Calculated properties

| compound | symmetry | system | functional | remark | result |
|---|---|---|---|---|---|
| TiVO3 | R32 | neutral V vacancy, 40-atom cell, from the pure elements | r2SCAN | not the ground state | defect formation enthalpy ΔHf 1.87 eV |
| Hf3Ta2NbC6 | P-3m1 | neutral Ta-on-Hf antisite (site 2 of 2), 36-atom cell | AM05 | - | N(E) within ~0.4 eV of EF 0.283 states/eV per atom |
| Mn₂VNb | No. 123 | - | SevenNet-0 (machine-learned potential) | - | lowest q = 0 optical phonon frequency ν_opt (minus sign if imaginary) 80.34 1/cm |
| Pd₃NiCo₄Fe₂ | No. 1 | - | PET-OMat-S (machine-learned potential) | - | V/N 12.5 Å³/atom |
| Sn₆In₅ | No. 12 | (110) face, film 5.4 angstroms in thickness | r2SCAN | - | workfunction 4.26 eV |
| Cs₂Te₃ | No. 71 | (100) face, film 6.6 angstroms in thickness | PET-MAD-S 1.6 (machine-learned potential) | - | specific surface energy 0.40 J m⁻² |
| SnZrSe₄ | No. 31 | freestanding sheet, 2-layer | TM | - | N(E) within ~0.2 eV of EF 0.224 states/eV per atom |
| CsMnCl₃ (cesium manganese chloride) | No. 160 | In_{Mn} center (site 2 of 3), 1 out of 6 | DD-PBE0 | doubtful: the moment doesn't fit the electron count, so bands are partly filled on this k-mesh | calculated widest band gap in the vicinity of the Fermi level 1.906 eV; calculated energy gap between occupied and unoccupied states 0.000 eV; total spin moment ms of the cell 5.5 μ_B; highest spin moment of any atom 4.554 μ_B |